Computed values

| crystal | space group | method | result |
|---|---|---|---|
| CuTeSeI | P21/c | HSE06 | computed energy gap 1.8 eV |
| TaOBr3 | P42/m | r²SCAN | optical permittivity ε_opt 3.52; lowest Γ-point optical vibrational wavenumber 15 cm-1; highest Γ-point phonon frequency including LO–TO splitting 752 cm-1; mean polar phonon frequency 57 cm-1 |
| HfTi4W3 | R-3m | r²SCAN | formation energy 0.0 eV atom⁻¹ |
| (1 0 2)-oriented LiBTe2 surface | I-42d | r²SCAN+rVV10 | surface energy 0.4 J/m² |